DFT results

We ran r2SCAN-D4//rev-vdW-DF2 on solid Ga(C7H13N)Cl2H (SMILES of C7H13N: C1CN2CCC1CC2) (molecular crystal, space group Pbcm, 4 formula units per primitive cell) (remark: the same calculation in rev-vdW-DF2 missed its lab check on differences between like compounds) and found that its static sublimation energy (no vibrations) is 103.9 kJ/mol, its sublimation enthalpy at 298 K is 99.2 kJ/mol and its D4 dispersion part of the static sublimation energy is 52.6 kJ/mol.

We ran optB88-vdW//rev-vdW-DF2 on adsorbed HF on Ni–Si-terminated NiSi(010) (lattice constants ordered b < a < c) (remark: the same calculation in rev-vdW-DF2 missed its lab check) and found that its adsorption energy (negative if bound) is -0.23 eV.

We ran DD-PBE0 on HSE06 geometries on a vacant N site adjacent to H in an interstitial position in beta-Si3N4 (charge -1, spin 1/2, on the N site with 3 Si at a mean 1.74 Å, about C1 symmetry, nucleus: N with 3 Si at 1.71 to 1.77 Å, 3.91 Å from the atom with the most spin) (remark: this charge is never the stable one) and found that its isotropic ¹⁴N hyperfine coupling a is 24.5 MHz, its axial ¹⁴N hyperfine coupling b (A∥ = a + 2b) is 1.92 MHz, its quadrupole coupling eQVzz/h of ¹⁴N is -2.50 MHz and its net spin on the atom (in its Voronoi cell) is 0.042 electrons.

When the gas-phase dissociative electron attachment e⁻ + InH2Ph → InH2⁻ + Ph is calculated with r2SCAN-D4//ωB97X-D3(BJ) (remark: not checked against measurements), the thermochemical threshold energy at 0 K is 1.58 eV.